DFT results

r2SCAN meta-GGA run on tetragonal Ga5Mn2 (space group P4/mbm), (110) face finished: specific surface energy = 1.08 J m-2
r²SCAN+rVV10 run on tetragonal NaSe4Sn3 (space group I4/mmm), (001) face finished: specific surface energy = 0.34 J m-2
r2SCAN meta-GGA run on orthorhombic CaSrZn (space group Pnma), (101) face finished: specific surface energy = 0.48 J m-2
r²SCAN+rVV10 run on hexagonal NaSb3Zn4 (space group P63/mmc), (11-21) face finished: specific surface energy = 0.53 J m-2
r2SCAN meta-GGA run on orthorhombic In3N2Sr7 (space group Cmmm), (021) face finished: specific surface energy = 0.58 J m-2
r2SCAN meta-GGA run on CsCl-type BePd, (110) face finished: specific surface energy = 1.79 J m-2
r2SCAN meta-GGA run on monoclinic B2Fe5 (space group C2/c), (110) face finished: specific surface energy = 2.67 J m-2
r2SCAN meta-GGA run on rhombohedral In3Te2 (space group R-3m), (10-14) face (remark: perhaps lowered by a distortion) finished: specific surface energy = 0.10 J m-2
r2SCAN meta-GGA run on orthorhombic OsSi2 (osmium disilicide) (space group Cmce), (110) face finished: specific surface energy = 1.68 J m-2
DFT (PBEsol) run on Co4Be3B (space group P4/mmm), (110) surface finished: specific surface energy = 3.11 J m-2
r2SCAN meta-GGA run on Ag2InBSe4 (space group I-4), (101) surface finished: specific surface energy = 0.26 J m-2
r2SCAN meta-GGA run on trigonal BaMg2P2 (space group P-3m1), (20-21) face finished: specific surface energy = 0.68 J m-2